Simulation summary

## AlIn<sub>3</sub>NSb<sub>3</sub> [R3m], (0001) in-plane biaxial strain of -1.2%
PBEsol results
volume per atom: 26.6 Å^3/atom

## CdZnSnO<sub>4</sub> [Imma]
PBE+D3(BJ) results
effective mass of electrons: 0.18 m_e

## MgHgCl<sub>4</sub>, 2D form
PBE results
electron affinity χ: 5.04 eV

## Al<sub>7</sub>Ga<sub>2</sub>P<sub>3</sub>As<sub>6</sub> [Cm], [100] axis strained uniaxially by -3%
GLLB-SC results
directionally averaged hole effective mass (harmonic mean): 0.285 m_e

## NaH<sub>2</sub>AlCO<sub>5</sub> [Imma], [001] axis strained uniaxially by +1%
PBEsol results
energy difference ΔE with respect to the unstrained lattice: 0.181 meV/atom
σ (uniaxial, tension positive): 0.703 GPa

## SnSi2Ge3 [Imm2]
GFN1-xTB (tight binding) results
remark: without LO-TO splitting
highest Γ-point phonon frequency: 351 cm-1

## MgSiP<sub>2</sub> [Pna2<sub>1</sub>]
r²SCAN results
remark: doubtful: it includes the strain energy of another functional's geometry
E<sub>form</sub>: -0.52 eV per atom

## Pb<sub>2</sub>ZrTiO<sub>6</sub> [Pmm2], (001) in-plane biaxial strain of +1.5%
PBEsol results
remark: doubtful: the cells may differ in a second way, such as a distortion that only some of them made, so their differences needn't come from the stated change
directionally averaged hole effective mass (harmonic mean): 0.541 m_e
energy difference ΔE with respect to the unstrained lattice: 0.322 meV/atom

## Cu<sub>2</sub>ZnZrS<sub>4</sub> [I-42m], [001] axis strained uniaxially by -2.25%
PBEsol results
energy difference ΔE with respect to the unstrained lattice: 1.216 meV/atom
σ (uniaxial, tension positive): -0.842 GPa

## InTaO<sub>4</sub> [P-4m2], P = 2 GPa
PBE results
directionally averaged hole effective mass (harmonic mean): 1.504 m_e

## MoSSe [Cm]
GFN1-xTB (tight binding) results
remark: doubtful: it relaxed to a cell whose proportions differ from the given one's by over 8%
volume per atom: 19.0 Å^3/atom

## InCu7O4 [C2/m]
revPBE results
directionally averaged hole effective mass (harmonic mean): 1.493 m_e

## SnGeO<sub>4</sub> [Cmmm], (001) in-plane biaxial strain of +1%
LDA results
energy difference ΔE with respect to the unstrained lattice: 2.338 meV/atom
mean in-plane stress σ<sub>∥</sub> (positive = tensile): 3.450 GPa

## ScTaH<sub>2</sub> [Pmmm], (001) in-plane biaxial strain of +0.75%
PBEsol results
volume per atom: 11.3 Å^3/atom

## A15 V<sub>3</sub>Ga
PBEsol results
E<sub>form</sub>: -0.19 eV per atom

## W<sub>4</sub>S<sub>3</sub>Se<sub>5</sub> [P3m1], (0001) in-plane biaxial strain of -1%
PET-OMat-S+D3(BJ) (machine-learned potential) results
energy difference ΔE with respect to the unstrained lattice: 2.921 meV/atom
mean in-plane stress σ<sub>∥</sub> (positive = tensile): -2.487 GPa

## Ag9InSnBi [Amm2]
PBE results
remark: doubtful: it includes the strain energy of another functional's geometry
E<sub>form</sub>: 0.05 eV per atom

## EuBaHfTiO6 [F-43m], on the lattice of EuSrHfTiO6
LAK results
magnetic moment per atom: 0.70 μ_B/atom

## V<sub>2</sub>Mo<sub>2</sub>Ge<sub>3</sub>Si<sub>5</sub> [Amm2]
RPBE results
DOS near E<sub>F</sub> (about ±0.4 eV): 0.359 states/eV per atom

## In<sub>2</sub>AlNAs<sub>2</sub> [Imm2]
PBE results
volume per atom: 21.9 Å^3/atom

## calcite-type GaBO<sub>3</sub>
HSE06 results
calculated VBM–CBM gap: 6.30 eV

## TiTaNbRu<sub>3</sub> [Amm2]
PET-OMAD-S (machine-learned potential) results
lowest Γ-point phonon frequency excluding acoustic modes (imaginary reported as negative): 72.86 cm-1

## zinc blende BeS [F-43m]
PBE+D3(BJ) results
directionally averaged hole effective mass (harmonic mean): 0.459 m_e

## HfMoCN [P3m1]
PBEsol results
ρ<sub>calc</sub>: 11.40 g/cc
average nearest-neighbor distance ⟨d<sub>NN</sub>⟩: 2.197 angstrom
a-axis lattice constant: 2.969 angstrom
c lattice constant: 5.730 angstrom
avg. NN distance at the Mo site (6 neighbors): 2.169 angstrom